compound & symmetry & theory & net moment [μB per atom] \\
\hline
monoclinic VNbO4 & P21/m & AM05 & 0.3 \\